{"formula": "Fr2RbBiBr6", "sg": "P21/c, monoclinic", "xc": "r²SCAN+rVV10", "Bader partial charge averaged over Fr sites [e]": 0.87, "Bader partial charge averaged over Rb sites [e]": 0.84, "Bader partial charge averaged over Bi sites [e]": 1.55, "Bader partial charge averaged over Br sites [e]": -0.69}
{"formula": "BaCu2SnGe", "sg": "P4/nmm, tetragonal", "xc": "r²SCAN", "Bader partial charge averaged over Ba sites [e]": 1.23, "Bader partial charge averaged over Cu sites [e]": -0.24, "Bader partial charge averaged over Sn sites [e]": -0.17, "Bader partial charge averaged over Ge sites [e]": -0.57}
{"formula": "Mg3Pt2Cu", "sg": "Cmmm, orthorhombic", "xc": "r²SCAN", "Bader partial charge averaged over Mg sites [e]": 1.61, "Bader partial charge averaged over Pt sites [e]": -1.97, "Bader partial charge averaged over Cu sites [e]": -0.88}
{"formula": "LiLa3SiS7", "sg": "P63, hexagonal", "xc": "r²SCAN", "Bader partial charge averaged over Li sites [e]": 0.89, "Bader partial charge averaged over La sites [e]": 1.96, "Bader partial charge averaged over Si sites [e]": 2.72, "Bader partial charge averaged over S sites [e]": -1.35}
{"formula": "U3Al2Si3", "sg": "I4cm, tetragonal", "xc": "r²SCAN", "Bader partial charge averaged over U sites [e]": 1.19, "Bader partial charge averaged over Al sites [e]": 0.72, "Bader partial charge averaged over Si sites [e]": -1.67}
{"formula": "La4Bi2TeSe", "sg": "P2/m, monoclinic", "xc": "r²SCAN+rVV10", "Bader partial charge averaged over La sites [e]": 1.54, "Bader partial charge averaged over Bi sites [e]": -1.61, "Bader partial charge averaged over Te sites [e]": -1.44, "Bader partial charge averaged over Se sites [e]": -1.49}
{"formula": "Sr2IrC", "sg": "Immm, orthorhombic", "xc": "r²SCAN+rVV10", "Bader partial charge averaged over Sr sites [e]": 1.07, "Bader partial charge averaged over Ir sites [e]": -0.86, "Bader partial charge averaged over C sites [e]": -1.28}
{"formula": "CaPt2In5", "sg": "Immm, orthorhombic", "xc": "r²SCAN", "Bader partial charge averaged over Ca sites [e]": 1.47, "Bader partial charge averaged over Pt sites [e]": -1.47, "Bader partial charge averaged over In sites [e]": 0.29}
{"formula": "Ta4FeB", "sg": "P4/mcc, tetragonal", "xc": "r²SCAN", "Bader partial charge averaged over Ta sites [e]": 0.65, "Bader partial charge averaged over Fe sites [e]": -1.06, "Bader partial charge averaged over B sites [e]": -1.55}
{"formula": "Ba3CdRe2O9", "sg": "P-3m1, trigonal", "xc": "r²SCAN", "Bader partial charge averaged over Ba sites [e]": 1.60, "Bader partial charge averaged over Cd sites [e]": 1.37, "Bader partial charge averaged over Re sites [e]": 2.51, "Bader partial charge averaged over O sites [e]": -1.24}
{"formula": "TlYCu2F8", "sg": "I422", "xc": "r²SCAN+U", "Bader partial charge averaged over Tl sites [e]": 0.91, "Bader partial charge averaged over Y sites [e]": 2.43, "Bader partial charge averaged over Cu sites [e]": 1.41, "Bader partial charge averaged over F sites [e]": -0.77}
{"formula": "Cs2NaAlAs2", "sg": "Ibam", "xc": "r²SCAN+rVV10", "Bader partial charge averaged over Cs sites [e]": 0.68, "Bader partial charge averaged over Na sites [e]": 0.79, "Bader partial charge averaged over Al sites [e]": 1.93, "Bader partial charge averaged over As sites [e]": -2.05}
{"formula": "ordered TiIn0.75Ga0.25", "sg": "P4/mmm, tetragonal", "xc": "r²SCAN", "Bader partial charge averaged over Ti sites [e]": 0.89, "Bader partial charge averaged over In sites [e]": -0.83, "Bader partial charge averaged over Ga sites [e]": -1.05}
{"formula": "Ni9Sn2S2", "sg": "I-4m2, tetragonal", "xc": "r²SCAN", "Bader partial charge averaged over Ni sites [e]": 0.03, "Bader partial charge averaged over Sn sites [e]": 0.56, "Bader partial charge averaged over S sites [e]": -0.68}
{"formula": "La3Ga2Al9", "sg": "Immm, orthorhombic", "xc": "r²SCAN", "Bader partial charge averaged over La sites [e]": 1.25, "Bader partial charge averaged over Ga sites [e]": -1.07, "Bader partial charge averaged over Al sites [e]": -0.18}
{"formula": "TiRuPt", "sg": "Cm, monoclinic", "xc": "r²SCAN", "Bader partial charge averaged over Ti sites [e]": 1.53, "Bader partial charge averaged over Ru sites [e]": -0.40, "Bader partial charge averaged over Pt sites [e]": -1.12}
{"formula": "La12In3Al", "sg": "P4/mmm", "xc": "r²SCAN", "Bader partial charge averaged over La sites [e]": 0.57, "Bader partial charge averaged over In sites [e]": -1.72, "Bader partial charge averaged over Al sites [e]": -1.63}
{"formula": "AgSnF6", "sg": "P-1, triclinic", "xc": "r²SCAN", "Bader partial charge averaged over Ag sites [e]": 1.37, "Bader partial charge averaged over Sn sites [e]": 2.85, "Bader partial charge averaged over F sites [e]": -0.70}
{"formula": "Ba3In2Ge4", "sg": "C2/m", "xc": "r²SCAN", "Bader partial charge averaged over Ba sites [e]": 1.21, "Bader partial charge averaged over In sites [e]": -0.26, "Bader partial charge averaged over Ge sites [e]": -0.78}
{"formula": "C11H19N4O4P", "sg": "P-1", "xc": "r²SCAN+rVV10", "Bader partial charge averaged over C sites [e]": 0.18, "Bader partial charge averaged over H sites [e]": 0.20, "Bader partial charge averaged over P sites [e]": 3.87, "Bader partial charge averaged over O sites [e]": -1.52, "Bader partial charge averaged over N sites [e]": -0.86}
{"formula": "NdPd2O4", "sg": "I41/a, tetragonal", "xc": "r²SCAN", "Bader partial charge averaged over Nd sites [e]": 2.25, "Bader partial charge averaged over Pd sites [e]": 1.02, "Bader partial charge averaged over O sites [e]": -1.07}
{"formula": "Sr4Ca3Ag2", "sg": "C2/m, monoclinic", "xc": "r²SCAN", "Bader partial charge averaged over Sr sites [e]": 0.86, "Bader partial charge averaged over Ca sites [e]": 0.43, "Bader partial charge averaged over Ag sites [e]": -2.38}
{"formula": "C3H2K2O5", "sg": "P21/c, monoclinic", "xc": "r²SCAN+rVV10", "Bader partial charge averaged over K sites [e]": 0.88, "Bader partial charge averaged over H sites [e]": 0.32, "Bader partial charge averaged over C sites [e]": 1.33, "Bader partial charge averaged over O sites [e]": -1.28}
{"formula": "MnIn2Se2S2", "sg": "R3m, rhombohedral", "xc": "r²SCAN+rVV10", "Bader partial charge averaged over Mn sites [e]": 1.22, "Bader partial charge averaged over In sites [e]": 1.26, "Bader partial charge averaged over Se sites [e]": -0.85, "Bader partial charge averaged over S sites [e]": -1.02}